| Formula | Case | Functional | Result |
|---|---|---|---|
| gaseous SnH3(NMe2)⁺ | doublet, cation of: (dimethylamido)trihydridotin | ωB97X-D3(BJ) | Sn–H distance (center to ligand) 1.686 Å; Sn-N internuclear distance 2.168 Å; smallest H–Sn–H valence angle 116 degrees; largest angle subtended at Sn by two H atoms 118 degrees; θ(H–Sn–N) 100 degrees |
| gaseous SnH(OMe)⁻ | doublet, anion of: hydrido(methoxo)tin | ωB97X-D3(BJ) | Sn–H distance (center to ligand) 1.811 Å; Sn-O internuclear distance 2.074 Å; θ(H–Sn–O) 93 degrees |
| gaseous SnH2Cl2⁻ | doublet, anion of: dichlorodihydridotin | ωB97X-D3(BJ) | Sn–H distance (center to ligand) 1.728 Å; Sn–Cl distance (center to ligand) 2.558 Å; θ(Cl–Sn–Cl) 162 degrees; θ(Cl–Sn–H) 95 degrees; θ(H–Sn–H) 107 degrees |
| gaseous SnH3(iPr) | - | PBE0-D3(BJ) | Sn-H bond length (central atom to ligand) 1.713 Å; Sn-C bond length (central atom to ligand) 2.163 Å; q_IAO of the central Sn 0.66 e; q_Bader(Sn), central atom 1.41 e |
| gaseous SnHBr2⁺ | singlet, cation of: dibromohydridotin | ωB97X-D3(BJ) | Sn-H internuclear distance 1.677 Å; Sn–Br distance (center to ligand) 2.357 Å; θ(Br–Sn–Br) 116 degrees; θ(Br–Sn–H) 122 degrees |
| gaseous SnH2(CF3) | name: dihydrido(trifluoromethyl)tin | ωB97X-D3(BJ) | Sn–H distance (center to ligand) 1.709 Å; Sn-C internuclear distance 2.208 Å; θ(C–Sn–H) 106 degrees; θ(H–Sn–H) 111 degrees |
| gaseous SnH3(NCO) | - | PBE0-D3(BJ) | Sn-H bond length (central atom to ligand) 1.700 Å; Sn-N bond length (central atom to ligand) 2.025 Å; q_IAO of the central Sn 0.91 e; q_Bader(Sn), central atom 1.66 e |
| gaseous SnH2Cl⁺ | singlet, cation of: chlorodihydridotin | ωB97X-D3(BJ) | Sn–H distance (center to ligand) 1.675 Å; Sn-Cl internuclear distance 2.226 Å; θ(Cl–Sn–H) 115 degrees; θ(H–Sn–H) 130 degrees |
| gaseous SnH2Cl⁻ | singlet, anion of: chlorodihydridotin | ωB97X-D3(BJ) | Sn–H distance (center to ligand) 1.788 Å; Sn-Cl internuclear distance 2.511 Å; θ(Cl–Sn–H) 94 degrees; θ(H–Sn–H) 92 degrees |
| gaseous SnH2Me2 | name: dihydridodimethyltin | ωB97X-D3(BJ) | Sn–H distance (center to ligand) 1.710 Å; Sn–C distance (center to ligand) 2.135 Å; θ(C–Sn–C) 110 degrees; θ(C–Sn–H) 110 degrees; θ(H–Sn–H) 108 degrees |
| gaseous SnH3(NHMe)⁺ | doublet, cation of: trihydrido(methylamido)tin | ωB97X-D3(BJ) | Sn–H distance (center to ligand) 1.681 Å; Sn-N internuclear distance 2.182 Å; smallest H–Sn–H valence angle 117 degrees; largest angle subtended at Sn by two H atoms 118 degrees; smallest H–Sn–N bond angle 98 degrees; largest angle subtended at Sn by H and N 100 degrees |
| exchange reaction SnCl4(g) + AlH(CH3)2(g) → SnHCl3(g) + Al(CH3)2Cl(g) | - | ωB97X-D3(BJ) | distance between the newly bonded Sn and H atoms in the first product 1.69 Å; Mayer bond index for the Sn-H bond formed in the first product 0.91; Hirshfeld atomic charge of tin in product 1 0.55 e; newly formed Al–Cl bond distance in product 2 2.11 Å; Mayer bond order between the newly bonded Al and Cl atoms in the second product 1.14; Hirshfeld charge on Al in the second product 0.58 e |